Relaxed structures from a DFT study of Re on Si's site at the 30° Shockley partial in Si (Fd-3m)

They can include metastable forms and reference structures, such as a clean host or a free molecule. Learned potentials proposed many of the starting structures, and made any amorphous part.

The defect in the dipole's cell (ReSi575, charge +1, net moment 1.2 μB), relaxed in r2SCAN:
576
Lattice="20.5541 -18.8822 0.9265 19.5229 18.8822 -0.7957 0 0 15.3992" pbc="T T T"
Si 11.989 9.028 -0.323
Si 27.572 9.815 -0.252
Si 16.499 5.89 -0.151
Si 25.392 6.663 -0.152
Si 25.365 9.014 -0.175
Si 14.229 9.809 -0.214
Si 14.251 12.178 -0.208
Si 16.552 3.533 -0.079
Si 23.18 5.88 -0.11
Si 18.725 6.668 -0.119
Si 18.704 9.026 -0.144
Si 20.928 9.806 -0.135
Si 20.935 12.165 -0.116
Si 23.155 12.949 -0.137
Si 16.493 12.953 -0.136
Si 16.55 15.314 -0.074
Si 23.189 15.306 -0.076
Si 21.031 2.741 -0.029
Si 23.243 3.526 -0.043
Si 18.792 16.106 -0.04
Si 12.377 -0.41 0.143
Si 18.925 -0.395 0.094
Si 25.746 -0.38 0.111
Si 14.55 0.391 0.074
Si 21.135 0.387 0.086
Si 28.006 0.415 0.102
Si 19.054 -2.748 0.188
Si 12.421 -2.777 0.267
Si 25.789 -2.732 0.277
Si 28.082 -6.667 0.406
Si 10.286 -6.033 0.436
Si 10.281 -3.724 0.434
Si 30.311 -3.467 0.438
Si 30.309 -5.849 0.501
Si 8.049 -6.733 0.557
Si 5.873 -2.772 0.665
Si 32.584 -2.776 0.672
Si 5.945 -0.391 0.839
Si 32.662 -0.413 0.869
Si 3.778 0.41 0.928
Si 39.532 -0.407 1.05
Si 37.34 0.407 1.077
Si 4.062 2.764 1.155
Si 6.33 3.529 1.237
Si 6.376 5.894 1.317
Si 33.11 3.598 1.423
Si 33.136 5.94 1.475
Si 8.625 6.646 1.518
Si 28.717 6.694 1.631
Si 28.695 9.038 1.642
Si 10.872 9.839 1.575
Si 9.181 -0.622 1.712
Si 10.949 2.695 1.679
Si 13.135 5.88 1.679
Si 15.353 9.032 1.726
Si 31.026 2.556 1.786
Si 13.174 3.517 1.764
Si 26.579 3.526 1.828
Si 19.845 5.882 1.815
Si 26.518 5.881 1.76
Si 15.365 6.669 1.757
Si 22.063 6.662 1.811
Si 22.038 9.016 1.787
Si 17.585 9.811 1.776
Si 24.255 9.796 1.755
Si 24.252 12.147 1.771
Si 17.6 12.172 1.794
Si 19.83 12.954 1.815
Si 17.684 2.745 1.869
Si 24.373 2.741 1.881
Si 19.903 3.526 1.881
Si 19.879 15.313 1.881
Si 22.105 16.106 1.87
Si 15.6 -0.398 2.046
Si 22.297 -0.397 1.999
Si 11.242 0.369 2.038
Si 17.807 0.392 2.013
Si 24.511 0.388 1.979
Si 17.965 -16.105 2.081
Si 20.191 -15.314 2.066
Si 20.244 -12.953 2.147
Si 20.187 -3.531 2.12
Si 15.727 -2.752 2.132
Si 22.407 -2.751 2.13
Si 29.199 -0.222 2.144
Si 15.824 -12.156 2.198
Si 22.474 -12.171 2.164
Si 15.823 -9.806 2.229
Si 22.496 -9.807 2.198
Si 18.04 -9.022 2.192
Si 24.73 -9.025 2.246
Si 18.019 -6.668 2.181
Si 24.73 -6.655 2.229
Si 13.57 -5.904 2.243
Si 20.238 -5.886 2.174
Si 13.527 -3.551 2.193
Si 26.959 -3.474 2.234
Si 26.967 -5.855 2.307
Si 9.166 -2.881 2.325
Si 29.209 -2.632 2.326
Si 29.198 -9.854 2.402
Si 11.388 -9.065 2.35
Si 11.374 -6.726 2.371
Si 31.436 -6.66 2.458
Si 6.942 -5.959 2.498
Si 6.958 -3.619 2.54
Si 33.678 -5.886 2.621
Si 33.708 -3.511 2.65
Si 7.249 0.367 2.689
Re 31.524 0.375 2.734
Si 35.97 -2.763 2.764
Si 2.705 -0.406 2.846
Si 36.142 -0.395 2.936
Si 0.512 0.402 2.888
Si 33.999 0.556 2.992
Si 7.476 2.707 3.147
Si 34.222 2.881 3.331
Si 32.022 6.713 3.418
Si 9.747 3.433 3.535
Si 29.83 3.64 3.542
Si 9.752 5.824 3.476
Si 11.989 9.03 3.527
Si 29.801 5.966 3.553
Si 11.987 6.649 3.577
Si 14.223 9.825 3.632
Si 27.586 9.803 3.589
Si 14.237 12.2 3.638
Si 14.319 2.737 3.73
Si 16.495 5.885 3.698
Si 23.188 5.88 3.734
Si 18.722 6.665 3.73
Si 25.401 6.668 3.686
Si 18.704 9.024 3.703
Si 25.371 9.019 3.669
Si 20.929 9.806 3.712
Si 20.941 12.166 3.73
Si 23.165 12.949 3.709
Si 16.48 12.968 3.711
Si 21.035 2.742 3.815
Si 27.673 2.753 3.769
Si 16.546 3.526 3.772
Si 23.246 3.525 3.796
Si 16.522 15.333 3.773
Si 23.212 15.308 3.767
Si 18.766 16.112 3.808
Si 18.963 -0.394 3.928
Si 21.171 0.388 3.915
Si 27.746 0.384 3.9
Si 21.273 -16.113 3.985
Si 16.914 -15.271 4.038
Si 23.515 -15.321 4.012
Si 19.061 -2.749 4.034
Si 12.227 -0.427 4.047
Si 25.556 -0.393 3.956
Si 14.441 0.387 3.953
Si 23.575 -12.96 4.093
Si 16.93 -12.924 4.109
Si 19.148 -12.153 4.082
Si 19.153 -9.799 4.114
Si 21.377 -9.024 4.119
Si 21.358 -6.668 4.107
Si 16.904 -5.89 4.107
Si 23.584 -5.892 4.137
Si 16.851 -3.537 4.056
Si 23.539 -3.536 4.075
Si 12.415 -2.773 4.123
Si 25.761 -2.741 4.119
Si 25.817 -12.187 4.159
Si 12.506 -9.837 4.244
Si 25.844 -9.818 4.184
Si 14.711 -9.029 4.163
Si 14.692 -6.679 4.156
Si 28.083 -9.039 4.3
Si 28.091 -6.659 4.257
Si 10.244 -5.914 4.291
Si 10.223 -3.553 4.296
Si 30.334 -3.46 4.293
Si 8.047 -6.731 4.405
Si 30.327 -5.845 4.357
Si 5.915 -2.794 4.505
Si 32.604 -2.716 4.584
Si 6.126 -0.431 4.626
Si 3.916 0.392 4.729
Si 32.865 -0.356 4.874
Si 39.427 -0.397 4.904
Si 37.211 0.416 4.936
Si 30.673 0.657 4.978
Si 4.082 2.756 4.994
Si 6.344 3.52 5.071
Si 6.384 5.889 5.158
Si 33.101 3.648 5.275
Si 33.122 5.977 5.334
Si 8.63 6.646 5.362
Si 10.874 9.839 5.427
Si 10.924 2.681 5.544
Si 30.892 2.915 5.487
Si 13.127 5.869 5.532
Si 28.706 6.704 5.511
Si 28.691 9.044 5.507
Si 13.161 3.501 5.618
Si 26.504 5.896 5.615
Si 15.361 6.664 5.604
Si 15.351 9.03 5.567
Si 22.039 9.015 5.634
Si 17.585 9.81 5.62
Si 24.255 9.793 5.602
Si 24.25 12.143 5.623
Si 17.601 12.173 5.632
Si 17.689 2.745 5.714
Si 24.349 2.746 5.738
Si 19.906 3.526 5.727
Si 26.548 3.545 5.674
Si 19.848 5.881 5.661
Si 22.066 6.661 5.656
Si 19.833 12.955 5.657
Si 19.882 15.314 5.715
Si 22.112 16.107 5.704
Si 17.833 0.392 5.834
Si 17.95 -16.108 5.943
Si 20.18 -15.318 5.925
Si 15.634 -0.399 5.852
Si 22.252 -0.399 5.875
Si 28.849 -0.413 5.888
Si 24.449 0.392 5.866
Si 20.233 -12.958 6
Si 22.464 -12.175 6.018
Si 15.819 -12.146 6.049
Si 22.485 -9.815 6.049
Si 18.039 -9.02 6.045
Si 18.016 -6.667 6.036
Si 20.234 -5.888 6.026
Si 13.534 -3.554 6.041
Si 20.181 -3.533 5.972
Si 15.732 -2.753 5.973
Si 22.399 -2.753 5.981
Si 11.093 0.349 5.988
Si 15.821 -9.798 6.081
Si 24.718 -9.039 6.098
Si 24.709 -6.677 6.078
Si 13.575 -5.907 6.085
Si 26.904 -3.531 6.081
Si 11.387 -9.068 6.175
Si 11.377 -6.73 6.172
Si 26.941 -5.894 6.156
Si 29.14 -2.736 6.164
Si 29.2 -9.853 6.25
Si 31.44 -6.661 6.315
Si 9.143 -2.873 6.302
Si 6.937 -5.963 6.351
Si 6.943 -3.625 6.418
Si 33.678 -5.882 6.482
Si 33.718 -3.504 6.547
Si 35.975 -2.75 6.636
Si 2.749 -0.403 6.627
Si 7.091 0.394 6.638
Si 0.546 0.402 6.675
Si 36.07 -0.378 6.849
Si 33.846 0.481 6.945
Si 9.142 -0.621 6.954
Si 7.448 2.724 7.015
Si 34.144 2.82 7.168
Si 9.745 5.83 7.329
Si 32.019 6.736 7.287
Si 9.732 3.442 7.39
Si 29.813 5.945 7.43
Si 11.984 6.647 7.427
Si 11.991 9.026 7.376
Si 27.572 9.816 7.44
Si 29.822 3.6 7.463
Si 16.503 5.887 7.544
Si 25.388 6.669 7.543
Si 18.706 9.025 7.55
Si 25.364 9.019 7.523
Si 14.229 9.815 7.477
Si 14.251 12.186 7.482
Si 14.335 2.737 7.577
Si 27.646 2.775 7.608
Si 16.556 3.531 7.619
Si 23.177 5.883 7.588
Si 18.728 6.667 7.578
Si 20.931 9.805 7.561
Si 20.937 12.163 7.578
Si 23.157 12.947 7.558
Si 16.493 12.959 7.555
Si 16.551 15.32 7.617
Si 23.19 15.305 7.617
Si 21.023 2.742 7.67
Si 23.232 3.529 7.654
Si 18.792 16.109 7.653
Si 21.286 -16.116 7.826
Si 12.381 -0.41 7.843
Si 18.92 -0.395 7.793
Si 25.578 -0.4 7.798
Si 14.556 0.39 7.774
Si 21.126 0.387 7.783
Si 27.762 0.425 7.769
Si 16.857 -15.308 7.885
Si 23.526 -15.326 7.852
Si 23.58 -12.965 7.936
Si 19.128 -12.171 7.932
Si 16.843 -3.532 7.908
Si 23.529 -3.538 7.927
Si 19.053 -2.749 7.886
Si 16.904 -12.95 7.959
Si 25.822 -12.196 8.004
Si 19.144 -9.813 7.965
Si 25.843 -9.827 8.032
Si 14.706 -9.026 8.018
Si 21.369 -9.033 7.971
Si 14.683 -6.676 8.011
Si 21.353 -6.674 7.958
Si 16.895 -5.887 7.96
Si 23.579 -5.897 7.988
Si 12.423 -2.777 7.966
Si 25.753 -2.752 7.973
Si 12.49 -9.804 8.103
Si 28.083 -6.667 8.108
Si 10.288 -6.035 8.136
Si 10.283 -3.726 8.134
Si 28.082 -9.046 8.15
Si 30.319 -5.848 8.208
Si 30.32 -3.46 8.157
Si 8.049 -6.732 8.254
Si 5.875 -2.777 8.36
Si 32.588 -2.708 8.479
Si 5.946 -0.394 8.528
Si 3.778 0.409 8.61
Si 39.517 -0.402 8.718
Si 37.318 0.408 8.746
Si 32.777 -0.359 8.905
Si 4.063 2.762 8.852
Si 6.331 3.528 8.936
Si 6.376 5.893 9.016
Si 33.105 3.622 9.145
Si 33.129 5.96 9.186
Si 8.625 6.645 9.217
Si 10.875 9.834 9.275
Si 9.179 -0.623 9.411
Si 10.95 2.694 9.379
Si 30.9 2.885 9.4
Si 13.136 5.878 9.378
Si 28.693 6.736 9.353
Si 15.358 9.026 9.414
Si 28.684 9.068 9.354
Si 13.175 3.515 9.463
Si 26.546 3.548 9.538
Si 19.847 5.883 9.517
Si 26.502 5.902 9.467
Si 15.368 6.664 9.45
Si 22.066 6.662 9.515
Si 22.039 9.017 9.488
Si 17.589 9.808 9.469
Si 24.256 9.797 9.457
Si 24.252 12.147 9.471
Si 17.605 12.168 9.483
Si 19.834 12.952 9.509
Si 17.687 2.746 9.572
Si 24.349 2.747 9.587
Si 19.906 3.526 9.586
Si 19.886 15.311 9.571
Si 22.111 16.106 9.563
Si 15.604 -0.396 9.749
Si 22.26 -0.399 9.715
Si 28.812 -0.382 9.723
Si 11.242 0.368 9.738
Si 17.813 0.393 9.719
Si 24.457 0.392 9.705
Si 17.957 -16.112 9.778
Si 20.184 -15.319 9.762
Si 20.237 -12.961 9.845
Si 20.179 -3.534 9.822
Si 15.729 -2.75 9.833
Si 22.396 -2.754 9.834
Si 15.819 -12.152 9.903
Si 22.467 -12.179 9.863
Si 15.821 -9.803 9.931
Si 22.486 -9.819 9.897
Si 18.038 -9.023 9.893
Si 24.718 -9.042 9.946
Si 18.015 -6.669 9.883
Si 24.707 -6.68 9.928
Si 13.571 -5.901 9.945
Si 20.233 -5.889 9.875
Si 13.528 -3.548 9.894
Si 26.899 -3.531 9.935
Si 26.938 -5.894 10.007
Si 9.166 -2.883 10.024
Si 29.123 -2.712 10.016
Si 30.878 0.616 9.969
Si 29.199 -9.856 10.102
Si 11.386 -9.057 10.059
Si 11.374 -6.72 10.075
Si 31.448 -6.668 10.159
Si 6.944 -5.965 10.2
Si 6.958 -3.623 10.24
Si 33.696 -5.909 10.326
Si 33.744 -3.543 10.377
Si 7.243 0.365 10.385
Si 36.009 -2.774 10.476
Si 2.713 -0.406 10.526
Si 0.523 0.402 10.561
Si 36.285 -0.418 10.674
Si 34.125 0.394 10.734
Si 7.475 2.704 10.845
Si 34.203 2.767 11.001
Si 32.03 6.719 11.138
Si 9.746 3.43 11.234
Si 9.751 5.822 11.176
Si 11.991 9.024 11.227
Si 29.804 3.712 11.305
Si 29.793 6.02 11.277
Si 11.987 6.644 11.276
Si 14.233 9.799 11.327
Si 27.586 9.804 11.312
Si 14.258 12.162 11.33
Si 14.32 2.738 11.431
Si 16.495 5.886 11.397
Si 23.188 5.882 11.444
Si 18.722 6.666 11.43
Si 25.4 6.672 11.403
Si 18.704 9.026 11.402
Si 25.37 9.023 11.377
Si 20.929 9.807 11.413
Si 20.941 12.166 11.429
Si 16.495 12.946 11.41
Si 23.164 12.95 11.409
Si 21.038 2.744 11.525
Si 27.663 2.768 11.461
Si 16.547 3.527 11.473
Si 23.25 3.527 11.515
Si 16.555 15.305 11.471
Si 23.211 15.309 11.467
Si 18.791 16.104 11.507
Si 18.965 -0.392 11.643
Si 21.174 0.39 11.642
Si 27.714 0.403 11.631
Si 21.275 -16.114 11.679
Si 16.884 -15.31 11.73
Si 23.516 -15.322 11.708
Si 19.063 -2.747 11.739
Si 12.225 -0.426 11.747
Si 25.539 -0.397 11.664
Si 14.441 0.388 11.654
Si 16.918 -12.953 11.807
Si 23.575 -12.962 11.791
Si 19.137 -12.169 11.78
Si 19.147 -9.811 11.814
Si 21.37 -9.032 11.819
Si 21.352 -6.674 11.808
Si 16.905 -5.888 11.81
Si 23.578 -5.897 11.838
Si 16.853 -3.535 11.759
Si 23.528 -3.539 11.779
Si 12.414 -2.772 11.824
Si 25.748 -2.747 11.825
Si 25.817 -12.189 11.858
Si 25.843 -9.821 11.883
Si 14.714 -9.025 11.867
Si 14.694 -6.675 11.858
Si 12.51 -9.831 11.952
Si 28.083 -9.043 12
Si 28.091 -6.663 11.955
Si 10.242 -5.91 11.995
Si 30.33 -5.846 12.046
Si 10.221 -3.55 11.998
Si 30.344 -3.458 11.989
Si 8.046 -6.729 12.117
Si 5.914 -2.795 12.205
Si 32.637 -2.747 12.296
Si 6.12 -0.431 12.325
Si 3.909 0.391 12.427
Si 30.958 0.599 12.429
Si 33.023 -0.418 12.631
Si 39.514 -0.409 12.607
Si 37.334 0.4 12.642
Si 4.08 2.755 12.692
Si 6.343 3.518 12.77
Si 6.383 5.887 12.858
Si 33.144 3.601 12.96
Si 33.147 5.943 13.031
Si 30.951 2.841 13.13
Si 8.629 6.644 13.062
Si 10.872 9.837 13.124
Si 10.922 2.681 13.244
Si 13.126 5.869 13.232
Si 28.699 9.03 13.231
Si 13.159 3.501 13.318
Si 26.516 5.89 13.326
Si 15.36 6.661 13.306
Si 28.725 6.682 13.261
Si 15.353 9.025 13.272
Si 22.036 9.017 13.337
Si 17.586 9.805 13.323
Si 24.252 9.796 13.308
Si 24.247 12.146 13.326
Si 17.606 12.166 13.339
Si 17.688 2.748 13.417
Si 19.906 3.528 13.432
Si 26.581 3.538 13.399
Si 19.846 5.884 13.364
Si 22.064 6.663 13.361
Si 19.836 12.952 13.361
Si 19.889 15.311 13.422
Si 22.117 16.107 13.409
Si 29.029 -0.348 13.477
Si 17.829 0.395 13.54
Si 24.377 2.742 13.451
Si 17.962 -16.114 13.636
Si 20.186 -15.315 13.619
Si 15.632 -0.398 13.554
Si 22.29 -0.395 13.596
Si 24.505 0.39 13.608
Si 20.239 -12.957 13.698
Si 15.829 -12.152 13.747
Si 22.468 -12.172 13.716
Si 22.489 -9.811 13.748
Si 18.042 -9.021 13.745
Si 18.019 -6.667 13.737
Si 20.238 -5.886 13.729
Si 13.533 -3.554 13.742
Si 20.187 -3.53 13.676
Si 15.732 -2.752 13.674
Si 22.407 -2.75 13.691
Si 11.089 0.35 13.687
Si 15.826 -9.802 13.781
Si 24.723 -9.033 13.797
Si 24.718 -6.668 13.776
Si 13.575 -5.906 13.787
Si 26.924 -3.511 13.776
Si 29.159 -2.694 13.842
Si 11.388 -9.066 13.88
Si 11.377 -6.729 13.874
Si 26.951 -5.879 13.851
Si 29.199 -9.856 13.95
Si 31.441 -6.663 14.01
Si 9.14 -2.871 14.003
Si 6.934 -5.959 14.058
Si 6.94 -3.621 14.121
Si 33.699 -5.936 14.169
Si 33.754 -3.583 14.206
Si 36.005 -2.785 14.325
Si 2.765 -0.404 14.343
Si 7.084 0.395 14.34
Si 0.568 0.4 14.399
Si 36.237 -0.426 14.543
Si 34.064 0.401 14.6
Si 9.137 -0.618 14.655
Si 7.445 2.723 14.715
Si 34.183 2.767 14.863
Si 9.744 5.829 15.029
Si 32.037 6.717 14.977
Si 9.73 3.441 15.091
Si 29.871 5.831 15.144
Si 11.982 6.648 15.127
Si 29.955 3.44 15.216
Si 14.332 2.737 15.277
Si 27.724 2.746 15.315
Si 21.288 -16.114 15.526
Si 16.87 -15.311 15.58
Si 23.527 -15.324 15.551
Si 23.581 -12.963 15.636
Si 19.137 -12.167 15.631
Si 16.844 -3.533 15.608
Si 23.557 -3.523 15.629
Si 16.916 -12.954 15.657
Si 25.822 -12.195 15.703
Si 19.152 -9.809 15.665
Si 25.844 -9.825 15.731
Si 14.709 -9.03 15.716
Si 21.376 -9.025 15.67
Si 14.683 -6.68 15.709
Si 21.366 -6.666 15.658
Si 16.895 -5.888 15.659
Si 23.594 -5.883 15.688
Si 12.495 -9.819 15.797
Si 28.08 -9.046 15.849
